compound  space group  system  functional  remark  VBM depth below vacuum [eV]
Sr$_{2}$BiI  -  (11$\bar{2}$0)-oriented slab, about 10 Å thick, orientation given in the ordered crystal's axes, with antimony in place of the outermost bismuth  BLYP  -  2.9
HgZn$_{4}$SeTe$_{4}$ (010)  Cm  thickness t = 4.3 Å  HISS  -  6.2
Ba$_{2}$AuP (11$\bar{2}$0)  R$\bar{3}$m  thickness t = 4.6 Å  HSE06 hybrid DFT  -  3.5
As2S2Se  P21/c  sheet, 1 layer  rVV10  -  5.7
Ba$_{2}$CaRuO$_{6}$ (110)  Fm$\bar{3}$m  thickness t = 5.9 Å  HSE06 hybrid DFT  not the ground state  5.1
BaEr$_{2}$NiO$_{5}$ (100)  Immm  thickness t = 3.7 Å  r2SCAN meta-GGA  -  4.1
SrBiO$_{3}$ (11$\bar{2}$0)  R$\bar{3}$  thickness t = 9.1 Å  r2SCAN+D3(BJ)-ATM  -  5.4
Y$_{2}$S$_{3}$ (yttrium sesquisulfide)  Pnma  (010) face, thickness t = 7.7 Å  HSE06 hybrid DFT  -  6.5
Cd3Zn2Se2Te3  Imm2  (100) surface, 8.7 Å film  optB88-vdW  -  5.3
Ag$_{5}$F$_{4}$Br (100)  I4/m  thickness t = 7.8 Å  HSEsol  doubtful: the cells may differ in a second way, such as a distortion that only some of them made, so their differences needn't come from the stated change  6.4
InGa$_{2}$Te$_{2}$Se  Cm  isolated sheet, 2-layer  HSE06+D3  -  5.4
trigonal Na$_{3}$InCl$_{6}$ (0001)  P$\bar{3}$1c  thickness t = 6.2 Å  HSE12s  -  8.0
KTe  P63/mmc  (11-20) surface, 11.1 Å film  HSE12  -  4.3
famatinite-type In$_{0.25}$Ga$_{0.75}$N (100)  -  thickness t = 11.6 Å  DFT-LDA  -  4.6
GaGe$_{2}$Sb (110)  I$\bar{4}$2d  thickness t = 4.2 Å  HSE06 hybrid DFT  -  4.9
LaSeO3F  P21/m  (001) surface, 6.7 Å film  HISS  -  7.2